## Sr-Mg-In compound Sr2Mg16In (R3m)
r2SCAN results
volume per atom: 25.6 A^3/atom

## Y5Si3N9 (Cmce)
r2SCAN shifted to the HSE06 gap results
refractive index for 589 nm light polarised parallel to the a-axis: 2.49
refractive index n along [010] at λ = 589 nm: 2.57
refractive index for 589 nm light polarised parallel to the c-axis: 2.49

## AsCsSe2 (Pbca)
r2SCAN+rVV10 results
occupied Se 4p band centre relative to the VBM: -2.13 eV

## thallium gallium chromium oxide (TlGaCr2O8) (P-3m1)
r2SCAN results
average atomic basin volume of thallium from Bader analysis: 27.2 Å³
average atomic basin volume of gallium from Bader analysis: 6.7 Å³
average atomic basin volume of chromium from Bader analysis: 7.3 Å³
average atomic basin volume of oxygen from Bader analysis: 16.3 Å³